We ran EAM (force field) on β1-AlCu3 (Fm-3m) (+0.8% biaxial strain in the (001) plane) (remark: without LO-TO splitting) and found that its ω_max(Γ) is 382 cm⁻¹.
When the gallium antimonide GaSb is calculated with PBEsol, the bulk elastic modulus is 51 GPa. Experiment gives it a bulk modulus of 56 GPa (polycrystal, 298 K).
We ran PBE+D3 on ordered In0.25Ga0.5Al0.25P (P-4m2) and found that its directional harmonic mean hole mass ⟨1/mh*⟩⁻¹ is 0.224 m0.
We ran r²SCAN on the tungsten vanadium nitride WVN2 (P-6m2) and found that its ρ(300 K) is 16.6 μΩ cm.
When Mo (+4.5% shear strain between [110] and [001]) is calculated with r²SCAN, the calculated Eg is 0.00 eV. As measured, unstrained Mo (Im-3m) has a band gap of 0 eV (a metal, no gap).
When AlTi2C MAX phase is calculated with PBE, the formation energy is -0.74 eV per atom.
We ran LDA+SOC on half-Heusler MgLiAs (at 10 GPa) and found that its electron effective mass m* is 0.28 m0.
We ran PBE on ordered Ta0.5Nb0.5 (P4/nmm) (remark: doubtful: it includes the strain energy of another functional's geometry) and found that its formation energy is 0.01 eV per atom.